Computed values

With r2SCAN+rVV10, we obtain for a 6-layer stack of WS2 in AbA BcB AbA BcB AbA BcB stacking (sites lettered from the bottom, anions in capitals) (remark: not checked against measurements) a site-averaged electrostatic potential difference φ_2 − φ_1 (layers indexed bottom to top) of -45.7 mV, an areal density of electrons transferred upward from layer 1 to layer 2 of 1.65 ×10¹² cm⁻², a site-averaged electrostatic potential difference φ_3 − φ_2 (layers indexed bottom to top) of 54.6 mV, an areal density of electrons transferred upward from layer 2 to layer 3 of -1.73 ×10¹² cm⁻², a site-averaged electrostatic potential difference φ_4 − φ_3 (layers indexed bottom to top) of -54.5 mV and an areal density of electrons transferred upward from layer 3 to layer 4 of 1.74 ×10¹² cm⁻².
With rev-vdW-DF2 with spin-orbit coupling, we obtain for a 5-layer stack of WSe2 in AbA BcB CaC AbA CaC stacking (stacking order: bottom → top, anions: uppercase) (remark: not checked against measurements) a site-averaged electrostatic potential difference φ_2 − φ_1 (layers indexed bottom to top) of -42.4 mV, a site-averaged electrostatic potential difference φ_3 − φ_2 (layers indexed bottom to top) of -52.9 mV, a site-averaged electrostatic potential difference φ_4 − φ_3 (layers indexed bottom to top) of -50.9 mV and a site-averaged electrostatic potential difference φ_5 − φ_4 (layers indexed bottom to top) of 40.2 mV.
Calculations on a 5-layer stack of BN in Ab Ca Ac Ba Ab stacking (stacking order: bottom → top, anions: uppercase) with rev-vdW-DF2 (remark: not checked against measurements) yield a site-averaged electrostatic potential difference φ_2 − φ_1 (layers indexed bottom to top) of -105.1 mV, a site-averaged electrostatic potential difference φ_3 − φ_2 (layers indexed bottom to top) of -5.2 mV, a site-averaged electrostatic potential difference φ_4 − φ_3 (layers indexed bottom to top) of -138.0 mV and a site-averaged electrostatic potential difference φ_5 − φ_4 (layers indexed bottom to top) of -30.8 mV.
Calculations on parallel-stacked 5-layer MoS2 with an AbA BcB AbA BcB AbA sequence (stacking order: bottom → top, anions: uppercase) with rev-vdW-DF2 with spin-orbit coupling (remark: not checked against measurements) yield a site-averaged electrostatic potential difference φ_2 − φ_1 (layers indexed bottom to top) of -51.1 mV, a site-averaged electrostatic potential difference φ_3 − φ_2 (layers indexed bottom to top) of 60.2 mV, a site-averaged electrostatic potential difference φ_4 − φ_3 (layers indexed bottom to top) of -60.2 mV and a site-averaged electrostatic potential difference φ_5 − φ_4 (layers indexed bottom to top) of 51.1 mV.
Calculations on a stack of α-In2Se3 (fourfold side down), α-In2Se3 (fourfold side up) and α-In2Se3 (fourfold side down) (bottom to top) in AbBcA BaCcB CaAbC stacking (stacking order: bottom → top, anions: uppercase) with r2SCAN+rVV10 (remark: not checked against measurements) yield a site-averaged electrostatic potential difference φ_2 − φ_1 (layers indexed bottom to top) of 23.9 mV, an areal density of electrons transferred upward from layer 1 to layer 2 of -0.66 ×10¹² cm⁻², a site-averaged electrostatic potential difference φ_3 − φ_2 (layers indexed bottom to top) of -13.9 mV and an areal density of electrons transferred upward from layer 2 to layer 3 of 0.39 ×10¹² cm⁻².